Computed values

When cubic Y<sub>4</sub>Si<sub>3</sub> (I-43d, cubic) is calculated with DFT-HSE06, the calculated band gap is 0.00 eV. We ran DFT-r2SCAN on Sr3Pt4Ga2 (C2/m) and found that its reflectivity (450 nm) is 49 %, its reflectivity (550 nm) is 49 %, its reflectivity (633 nm) is 50 % and its reflectivity (650 nm) is 49 %.